We ran r2SCAN meta-GGA on the (0001) surface of beta-MoSi2 (P6222) (4.4 Å film) and found that its average nearest-neighbor distance ⟨dNN⟩ is 2.498 Å, its z_max − z_min of the slab's atomic positions is 2.168 Å and its shortest nearest-neighbor distance is 2.498 Å.

When a 2D form of InGaS2 (P-3m1, no. 164) (3-layer) is calculated with PBE+D3(BJ), the average nearest-neighbor distance ⟨dNN⟩ is 2.442 Å, the z_max − z_min of the atomic positions is 20.82 Å and the average interlayer spacing is 7.937 Å.

When the (110) facet of HfTaC2 (P4/mmm, no. 123) (thickness t = 9.1 Å) is calculated with GGA-PBE, the average nearest-neighbor distance ⟨dNN⟩ is 2.206 Å, the z_max − z_min of the slab's atomic positions is 6.911 Å and the shortest nearest-neighbor distance is 2.076 Å.

We ran GGA-PBE on the (001) surface of PtCu2Al2 (C2/m) (8.9 Å film) and found that its average nearest-neighbor distance ⟨dNN⟩ is 2.490 Å, its z_max − z_min of the slab's atomic positions is 7.400 Å and its shortest nearest-neighbor distance is 2.471 Å.

When a sheet of PdTaNbS6 (Cm) (1 layer) is calculated with PBE+D3(BJ), the average nearest-neighbor distance ⟨dNN⟩ is 2.404 Å, the z_max − z_min of the atomic positions is 3.684 Å, the length of lattice vector a is 3.242 Å and the b is 18.07 Å.

We ran GGA-PBEsol on the (001) facet of OsGa3 (P42/mnm, no. 136) (thickness t = 16.9 Å) and found that its average nearest-neighbor distance ⟨dNN⟩ is 2.460 Å, its z_max − z_min of the slab's atomic positions is 16.42 Å and its shortest nearest-neighbor distance is 2.431 Å.

We ran PBE+D3(BJ) on a 2D form of Al2SeS (R3m, no. 160) (2-layer) and found that its average nearest-neighbor distance ⟨dNN⟩ is 2.383 Å, its z_max − z_min of the atomic positions is 12.82 Å and its average interlayer spacing is 8.000 Å.

When a (100) surface slab of CaSi (~11 Å thick, outermost Ca replaced by Sr) is calculated with GGA-PBEsol, the average nearest-neighbor distance ⟨dNN⟩ is 2.725 Å, the z_max − z_min of the atomic positions is 9.460 Å and the dNN between a substituted site and the rest of the film is 3.076 Å.

When the (100) facet of MgCdF4 (Cmmm, no. 65) (thickness t = 3.5 Å) is calculated with GGA-PBEsol, the average nearest-neighbor distance ⟨dNN⟩ is 2.077 Å, the z_max − z_min of the slab's atomic positions is 2.878 Å and the shortest nearest-neighbor distance is 1.986 Å.

We ran GGA-PBE on the (110) facet of CsKSnCl6 (F-43m, no. 216) (thickness t = 14.9 Å) and found that its average nearest-neighbor distance ⟨dNN⟩ is 2.701 Å, its z_max − z_min of the slab's atomic positions is 14.52 Å and its shortest nearest-neighbor distance is 2.450 Å.

We ran GGA-PBE on the (010) facet of PdNiGeSi (Pmn21, no. 31) (thickness t = 11.5 Å) and found that its average nearest-neighbor distance ⟨dNN⟩ is 2.383 Å, its z_max − z_min of the slab's atomic positions is 10.61 Å and its shortest nearest-neighbor distance is 2.295 Å.

When the (11-20) facet of Mg3ZnO4 (R-3m, no. 166) (thickness t = 6.0 Å) is calculated with GGA-PBEsol, the average nearest-neighbor distance ⟨dNN⟩ is 1.995 Å, the z_max − z_min of the slab's atomic positions is 4.449 Å and the shortest nearest-neighbor distance is 1.973 Å.